First-principles data

MS-B86bl predicts that a Si atom occupying a P lattice site (Si_{P}) in In₄PAs₃ (Pm, no. 6) (1 out of 4) (remark: doubtful: it includes the strain energy of another functional's geometry) has an energy of substitution of 1.6 eV.
DFT-PBEsol predicts that a Pt atom occupying an In lattice site (Pt_{In}) in AISe (R3̄m, no. 166) (1 out of 7) has a calculated occupied-unoccupied gap of 0.000 eV.
PET-MAD-S 1.6 (machine-learned potential) gives an As atom occupying a Te lattice site (As_{Te}) (site 1 of 2) in Pb₈Se₅Te₃ (C2/m, no. 12) (1 out of 9) an energy of substitution of 0.8 eV.
DFT-HSE06 predicts that the (311) face of awaruite (Ni₃Fe) (6.3 Å thin film) (remark: doubtful: it includes the strain energy of another functional's geometry) has a surface energy σ of 2.4 J/m2.